DFT results

[r²SCAN ΔSCF] low-density amorphous InGaZnO4 (5.53 g/cm³), O atom (of a hydroxyl; neighbours Ga at 1.94 Å (which has 4 O), Zn at 1.98 Å (4 O); H at 1.000 Å; 1.0 Å from the defect) at interstitial H (charge -1; as a hydroxyl; nearest metals Ga at 2.3 Å, Zn at 2.4 Å, Zn at 2.7 Å, Ga at 2.8 Å and In at 2.9 Å) (remark: a learned potential made the glass; metals trap two of the electrons, and in HSE06 such forms are almost never as stable as charge +1; without the cell's charged background, about 0.2 eV higher per unit of positive charge): O 1s core-level binding energy shift relative to the O average in the defect-free film = 1.11 eV